{"formula": "Mn4ScLuC4", "sg": "F222", "case": "(001) biaxial strain, ε = +2.4%", "xc": "PBEsol", "atomic volume [Å^3/atom]": 11}
{"formula": "InPd2Mn", "sg": "I4/mmm", "xc": "LDA", "atomic volume [Å^3/atom]": 15}